r²SCAN + SOC predicts that monoclinic C2H8N4O3 in P21/c, #14 has a r2SCAN band gap with spin-orbit coupling of 5.83 eV.

r²SCAN + SOC predicts that Ti(NO3)4 in P21/c has a r2SCAN band gap with spin-orbit coupling of 3.32 eV.

r²SCAN + SOC gives monoclinic Mg2TaPd3Sb3 in Cc, #9 a r2SCAN band gap with spin-orbit coupling of 0.45 eV.

r²SCAN + SOC gives SrSn4Se5 in Immm a r2SCAN band gap with spin-orbit coupling of 0.24 eV.

r²SCAN + SOC predicts that triclinic C6H8N2O2 in P-1, #2 has a r2SCAN band gap with spin-orbit coupling of 3.65 eV.

r²SCAN + SOC gives monoclinic RbBiP2S6 in P21, #4 a r2SCAN band gap with spin-orbit coupling of 1.91 eV.

r²SCAN + SOC gives cubic Cs2ZnGeCl6 in Fm-3m, #225 a r2SCAN band gap with spin-orbit coupling of 2.12 eV.

r²SCAN + SOC gives C14H11ClF3N in P-1 a r2SCAN band gap with spin-orbit coupling of 2.19 eV.